Simulation summary

C15 LaAl2 was studied in GGA-PBEsol, where its volume equals 21.8 A^3/atom. Within DFT-LDA, cubic Tl2SiF6 [Fm-3m] is found to have a formation energy per atom of -2.77 eV atom⁻¹.